Simulation summary

polar o-HfO₂ with 6.25% of the cations replaced by Ba and 3.12% of the O sites left vacant as compensation, biaxially strained (+2%) (111) film, one Hf₃₀Ba₂O₆₂ special quasi-random supercell, monodomain state, direction 1 the long axis and direction 3 the polar axis, with P measured from fluorite / DFT-PBEsol (remark: not checked against measurements; the polar phase is strongly distorted; functionals disagree widely) / piezoelectric constant e33: -2.12 C/m²